Calculated properties

crystal, case, theory, interatomic distance in the H–Si bond to the surface before momentum transfer [Å], Bader charge on the kicked H atom before the kick [e]
initially clean asymmetric-dimer Si(100)-p(2×2) with HF added to a coverage of 0.8 × 10¹⁴ cm⁻², "recoil ejection of H from the surface, T = 0 K, cell area A = 1.18 nm², outward recoil ⊥ surface, H bound to 1 surface Si, height −0.07 Å relative to the topmost atom", r²SCAN, 1.49, -0.60